compound  space group  case  method  remark  result
BaCdOPo  P6_3mc  (11-20) facet, 8.9 Å film  r²SCAN+D4  -  electron affinity 2.63 eV
Lu2VBiO8  I-4  -  GGA-PBEsol  -  energy of formation -2.50 eV/atom
ordered Rb0.5K2.5P  P3m1  (11-20) facet, 8.5 Å film  HSE  -  mean distance to the nearest neighbour 3.273 Å; distance between the film's outermost nuclei 8.511 Å; shortest distance between two atoms 3.132 Å
Ni5Ga6  Immm  (001) surface, 17.8 Å film  GGA-PBEsol  -  density of states within about 0.2 eV of the Fermi level 0.438 states/eV per atom
Ta2CN  P-6m2  -  BEEF-vdW  doubtful: it includes the strain energy of another functional's geometry  energy of formation -0.68 eV/atom
WVO4  Pbcn  (010) facet, 11.0 Å film  GGA-PBEsol  not the ground state; doubtful  surface energy 1.57 J/m2
NiGaAlO4  Imma  Cd substituting for Ga, 1 in 4  r²SCAN  not the ground state  net spin moment of the cell 7 μB; largest spin moment on one atom 1.589 μB
YPt2Al  P6_3/mmc  (10-10) facet, 3.7 Å film  DFT-LDA  -  work function 3.41 eV
cubic Laves phase NbCr2  -  -  v2-sregTM  -  density of states within about 0.4 eV of the Fermi level 1.096 states/eV per atom
Sc5Bi3S  P6_3/mcm  tungsten on the bismuth site, 16.7% W  GGA-PBEsol  -  density of states within about 0.4 eV of the Fermi level 0.643 states/eV per atom
V2Pd3  Cmcm  -  MACE-MPA-0 (machine-learned potential)  -  volume 14.6 Å³/atom
BaPt2Al2  Cmme  mercury on the aluminum site (4-fold site), 1 in 12  MACE-MPA-0 (machine-learned potential)  doubtful  substitution energy 0.95 eV
Lu2Au2Sn  P4_2/mnm  (100) facet, 11.6 Å film  r²SCAN  -  density of states within about 0.2 eV of the Fermi level 0.561 states/eV per atom
ordered Sr0.5Ca0.5O  P4/mmm  neutral calcium interstitial, 32-atom cell  r²SCAN  -  largest shift of a host atom 0.594 Å
PtPdNi2  -  (11-20) thin film, about 8 Å thick, with Zn for the outermost Pd  r²SCAN  -  work function 4.49 eV
Ga3AlAs4  P3m1  (11-20) surface, 4.0 Å film  r²SCAN  -  electron affinity 3.67 eV
ZrSc7Si  Fmm2  -  HSE  -  theoretical band gap 0.00 eV
Ca9Ag18Cd2Ga16  Cm  middle pair  HSE  doubtful: it includes the strain energy of another functional's geometry  interaction energy of the pair (negative for attraction) 0.040 eV
AlInGa6Te4Se4  P1  -  HSE06+D3  -  volume 28.7 Å³/atom
Mg5YAg6  P2/m  -  HSE  -  energy of formation -0.23 eV/atom
ZrSn2Se6  -  neutral antisite zirconium on the tin sublattice in a sheet, 36-atom cell, from the pure elements  GGA-PBEsol  -  defect formation energy -3.23 eV
tungsten tetraboride  P6_3/mmc  neutral tungsten vacancy defect, 40-atom cell  HSE  -  density of states within about 0.4 eV of the Fermi level 0.172 states/eV per atom
Ti6Sn2O  P-3m1  (0001) facet, 14.2 Å film  r²SCAN  -  work function 4.35 eV
BPSe4  I-4  (100) surface, 5.6 Å film  WC  -  theoretical band gap 1.40 eV